First-principles data

Si substituting for vanadium in tetragonal dysprosium orthovanadate (DyVO4) (space group I4_1/amd, No. 141) was studied in the study of a defect in HSE06 (with r²SCAN's lattice and size correction) (remark: 4f levels left out), where its acceptor transition level of the defect above the valence band maximum (HSE06) equals 0.94 eV and its HSE06 trap depth of the deepest defect level, relative to the nearest band edge equals 0.94 eV. Within the study of a defect in HSE06 (with r²SCAN+rVV10's lattice and size correction), Fe substituting for Cd in orthorhombic ordered Cd0.2Zn0.8Te0.8Se0.2 (space group Imm2, No. 44) is found to have an acceptor transition level of the defect above the valence band maximum (HSE06) of 1.97 eV and a HSE06 trap depth of the deepest defect level, relative to the nearest band edge of 0.07 eV. Within the study of a defect in HSE06 (with r²SCAN's lattice and size correction), In substituting for Ca in orthorhombic inverse perovskite Ca3GeO (space group Pnma, No. 62) is found to have an acceptor transition level of the defect above the valence band maximum (HSE06) of 0.11 eV and a HSE06 trap depth of the deepest defect level, relative to the nearest band edge of 0.11 eV. An interstitial Na atom in triclinic Pb2Se5 (space group P1, No. 1) was studied in the study of a defect in HSE06 (with r²SCAN+rVV10's lattice and size correction), where its acceptor transition level of the defect above the valence band maximum (HSE06) equals 0.20 eV and its HSE06 trap depth of the deepest defect level, relative to the nearest band edge equals 0.20 eV. Within the study of a defect in HSE06 (with r²SCAN+rVV10's lattice and size correction), Cl substituting for S in monoclinic Cs2(SH)I (space group P2_1/m, No. 11) is found to have an acceptor transition level of the defect above the valence band maximum (HSE06) of 2.63 eV, a HSE06 trap depth of the deepest defect level, relative to the nearest band edge of 1.91 eV and a dopant donor ionisation energy from the conduction-band edge calculated with HSE06 of 1.91 eV. Within the study of a defect in HSE06 (with r²SCAN+rVV10's lattice and size correction), a Se monovacancy in 2H-tungsten(IV) selenide is found to have an acceptor transition level of the defect above the valence band maximum (HSE06) of 1.20 eV and a depth of the deepest anion vacancy level from the nearest band edge (HSE06) of 0.32 eV. Within a hydrogen-like model (on r²SCAN+rVV10's band mass), interstitial Mg in SnGe3Te4 (space group R3m) (remark: a hydrogen-like estimate) is found to have an acceptor transition level of the defect above the valence band maximum (HSE06) of 0.00 eV and a HSE06 trap depth of the deepest defect level, relative to the nearest band edge of 0.00 eV. Nb substituting for Zr in monoclinic CsZr2Br9 (space group P2/c, No. 13) was studied in the study of a defect in HSE06 (on r²SCAN+rVV10's structures), where its acceptor transition level of the defect above the valence band maximum (HSE06) equals 3.27 eV, its HSE06 trap depth of the deepest defect level, relative to the nearest band edge equals 1.58 eV and its dopant donor ionisation energy from the conduction-band edge calculated with HSE06 equals 2.13 eV. Within the study of a defect in HSE06 (with r²SCAN's lattice and size correction), Sn substituting for Er in triclinic Er4Zr3O12 (space group P-1, No. 2) (remark: 4f levels left out) is found to have an acceptor transition level of the defect above the valence band maximum (HSE06) of 3.86 eV, a HSE06 trap depth of the deepest defect level, relative to the nearest band edge of 2.02 eV and a dopant donor ionisation energy from the conduction-band edge calculated with HSE06 of 2.02 eV. Ge substituting for Sb in rhombohedral ScSb3Te6 (space group R-3m, No. 166) was studied in the study of a defect in HSE06 (with r²SCAN+rVV10's lattice and size correction), where its acceptor transition level of the defect above the valence band maximum (HSE06) equals 0.02 eV and its HSE06 trap depth of the deepest defect level, relative to the nearest band edge equals 0.02 eV. Ti on V's site in Ca7V3N9 (space group P21/m) was studied in the study of a defect in HSE06 (with r²SCAN's lattice and size correction), where its acceptor transition level of the defect above the valence band maximum (HSE06) equals 0.54 eV and its HSE06 trap depth of the deepest defect level, relative to the nearest band edge equals 0.54 eV. An interstitial H atom in rhombohedral ZrSnO3 (space group R-3, No. 148) was studied in the study of a defect in HSE06 (with r²SCAN+rVV10's lattice and size correction), where its acceptor transition level of the defect above the valence band maximum (HSE06) equals 1.78 eV, its HSE06 trap depth of the deepest defect level, relative to the nearest band edge equals 1.21 eV, its EC − ED of interstitial hydrogen (HSE06) equals 1.21 eV and its H⁺ interstitial formation energy at the valence band edge with respect to gas-phase H2 (HSE06 hybrid functional) equals -0.16 eV. Within the study of a defect in HSE06 (with r²SCAN+rVV10's lattice and size correction), Ge on Se's site in W3MoSe8 (space group P-6m2) is found to have an acceptor transition level of the defect above the valence band maximum (HSE06) of 0.46 eV and a HSE06 trap depth of the deepest defect level, relative to the nearest band edge of 0.46 eV. An interstitial H atom in orthorhombic zirconium nitride bromide (ZrNBr) (space group Pmmn, No. 59) was studied in the study of a defect in HSE06 (with r²SCAN+rVV10's lattice and size correction), where its acceptor transition level of the defect above the valence band maximum (HSE06) equals 2.60 eV, its HSE06 trap depth of the deepest defect level, relative to the nearest band edge equals 0.25 eV, its EC − ED of interstitial hydrogen (HSE06) equals 0.25 eV and its H⁺ interstitial formation energy at the valence band edge with respect to gas-phase H2 (HSE06 hybrid functional) equals -0.78 eV.